Simulation summary

DFT-r2SCAN predicts that Ti10Sn3Bi3 (space group P-62m, no. 189) has a μ_0M_s of 0.099 T and a spin polarization of the density of states at the Fermi level of 6 %.
DFT-r2SCAN predicts that Ac2HgF8 (space group C2/m, no. 12) has a DOS effective mass md* of the conduction band of 0.85 m0, an effective density of states in the conduction band at 300 K of 2e+19 cm⁻³, an energy separation to the next conduction band of 4.61 eV, a hole effective mass mp* of 13 m0, an effective hole mass for density of states calculations of 16 m0 and a hole effective density of states (Nv) at 300 K of 1.6e+21 cm⁻³.